First-principles data

K2TlGaF6 (space group R-3) by r²SCAN => mean Bader basin volume (K) 20.2 Å³, mean Bader basin volume (Tl) 29.3 Å³, mean Bader basin volume (Ga) 6.5 Å³, mean Bader basin volume (F) 15.9 Å³
HfZr7 (space group Immm, orthorhombic) by r²SCAN => shear modulus 46.7 GPa, Young's modulus 121 GPa, Poisson ratio 0.29, density 7.34 g/cm³, hydrostatic bulk modulus 95.9 GPa, universal anisotropy index 0.29
Cu2NiV3(PO4)6 (space group P1) by r²SCAN+U => gap slope with pressure 11.9 meV/GPa, calculated gap slope with log volume -1.56 eV, calculated least direct gap slope with log volume -1.71 eV, log moment slope with log volume 0.19, hydrostatic bulk modulus 131 GPa
Y3O4Cl (space group Cmcm, orthorhombic) by r²SCAN => nearest neighbours (Y–O) 2.15 Å, nearest neighbours (Y–Cl) 3.13 Å
orthorhombic Ba2TmCu3O7 by r²SCAN => electrons per atom (filled shells, Ba 5p) 5.9, band centre from the Fermi level (filled shells, Ba 5p) -10.91 eV, electrons per atom (filled shells, Tm 5d) 1.2, band centre from the Fermi level (filled shells, Tm 5d) -3.85 eV, electrons per atom (filled shells, Cu 3d) 9.2, band centre from the Fermi level (filled shells, Cu 3d) -2.82 eV
BaAg2Al4 (space group Cmmm, orthorhombic) by r²SCAN => elastic constant (C44) 44.0 GPa, elastic constant (C55) 23.1 GPa, elastic constant (C66) 38.5 GPa
Sr2Cu3Zn2 (space group C2/m, monoclinic) by r²SCAN => reflectance (450 nm) 45 %, reflectance (550 nm) 58 %, reflectance (633 nm) 65 %, reflectance (650 nm) 66 %
CaAu2Ga5 (space group Immm, orthorhombic) by r²SCAN => width of hyperbolic range 0.00 eV, mean interband ε2 from 800 to 2500 nm 47